| Compound | System | Method | Remark | Solute binding energy at the most stable site relative to a substitutional site in bulk Ir, negative if bound [eV] |
|---|---|---|---|---|
| sulfur at the Σ3 (111)[1-10] symmetric tilt grain boundary in fcc iridium | one solute atom per 0.77 nm² | r²SCAN | this method missed its lab check | -0.21 |